Calculated properties

A Ga atom (bonded to 4 O; 3.51 Å from the defect) at interstitial H (charge -1; as H on metal; nearest metals Zn at 1.6 Å, Ga at 2.0 Å, Zn at 3.0 Å, Zn at 3.1 Å and In at 3.2 Å) in low-density a-InGaZnO$_4$ (ρ = 5.53 g/cm³) was studied in HSE06 on r2SCAN geometries (remark: such values missed their lab check; a learned potential made the glass; usually not the lowest form at this charge), where its nuclear quadrupole coupling constant C_Q of ⁷¹Ga equals -16.5 MHz.